According to transition-state theory on optB88-vdW//r2SCAN+rVV10, the reaction O-H* + Ti(NMe2)4 → O-Ti(NMe2)3* + HNMe2 (Ti(NMe2)4 = tetrakis(dimethylamido)titanium) on amorphous SiO2 with 4.1 OH per nm² (1.45 nm² cell, gas at 10 Pa) (remark: r2SCAN+rVV10 missed its lab check on sticking probabilities; a higher saddle may lie on the way; an unconfirmed saddle; one patch of a glass that a learned potential made; the saddle may be that of another motion; the slab has a lower form; with estimated vibrations) has a log₁₀ of the net reaction rate per surface site (s⁻¹) at 150 °C, side reactions ignored of 4.2, a log₁₀ of the net reaction rate per surface site (s⁻¹) at 250 °C, side reactions ignored of 4.2, a log₁₀ of the net reaction rate per surface site (s⁻¹) at 350 °C, side reactions ignored of 4.1 and a log₁₀ of the net reaction rate per surface site (s⁻¹) at 450 °C, side reactions ignored of 3.9.